{"formula": "AlZr3", "sg": "Pm-3m", "case": "antisite mixing between the sublattices, long-range order parameter 0.74, where 1 is ordered and 0 random, atoms at rest, averaged over directions", "xc": "r²SCAN + Kubo-Greenwood on PBEsol geometries", "remark": "not checked against measurements", "residual resistivity ρ0 [micro-ohm cm]": 122}